Computed values

Q: What does HSE06 give for Ta₂MoS₄Se₂ (P6̄m2, no. 187) (+3% biaxial strain in the (0001) plane)?
A: The near-Fermi-level density of states (DOS, window half-width ≈ 0.2 eV) is 0.415 states/eV per atom.

Q: What does PBEsol give for MoRu₂Co (Pmm2, no. 25)?
A: The near-Fermi-level density of states (DOS, window half-width ≈ 0.2 eV) is 0.858 states/eV per atom.

Task: estimate the PBEsol+DMFT result for Au₆Mn₅ (Immm, no. 71) (at 8 GPa).
Answer: largest long-lived d-shell local moment in the paramagnetic state 3.712 μB and maximum instantaneous local moment of a d shell 3.821 μB

Task: estimate the PBEsol result for CdC₂N₂S₂ (C2/c, no. 15) (on the lattice of CaC2N2S2).
Answer: computed lowest direct bandgap 1.686 eV

Q: What does SG4 give for BeMg₃S₂Te₂ (R3m, no. 160)?
A: The atomic volume is 24.8 Å^3/atom.

Task: estimate the SevenNet-0 (machine-learned potential) result for BaFeSbO₆ (P312, no. 149).
Answer: atomic volume 15.6 Å^3/atom

Q: What does PBEsol give for Nb₄Mn₃Fe (Pmmm, no. 47) (-0.8% biaxial strain in the (010) plane)?
A: The computed bandgap is 0.00 eV.

Task: estimate the CAM-B3LYP result for YLuIn₂O₆ (P3̄m1, no. 164).
Answer: computed lowest direct bandgap 6.800 eV

Q: What does r²SCAN+SOC give for ZrRhPdAg (Pmmm, no. 47)?
A: The computed bandgap is 0.00 eV.

Q: What does rVV10 give for C₃H₅NS₂ (P1̄, no. 2)?
A: The electron effective mass is 3.12 m0.

Q: What does HSE06 give for ordered Al₀.₅Ga₀.₅NbO₄ (Cm, no. 8)?
A: The computed bandgap is 5.03 eV.

Task: estimate the MACE-MPA-0 (machine-learned potential) result for Ti₃Co₂Cu₃ (P6̄2m, no. 189).
Answer: formation energy -0.22 eV/atom

Task: estimate the PBEsol result for CsTiI₃ (P6₃/mmc, no. 194).
Answer: formation energy -1.24 eV/atom

Q: What does r²SCAN+rVV10 give for VCo3B2 (P6/mmm)?
A: The near-Fermi-level density of states (DOS, window half-width ≈ 0.2 eV) is 0.702 states/eV per atom.

Q: What does PBE0 give for Y₂ScAlO₆ (R3̄, no. 148) (+0.8% uniaxial strain along [0001])?
A: The computed bandgap is 7.02 eV.

Q: What does r²SCAN+rVV10 give for Mo3Co2Cu3 (R32) (remark: doubtful: a missing or small moment may come from starting with too little spin, or none)?
A: The formation energy is 0.44 eV/atom.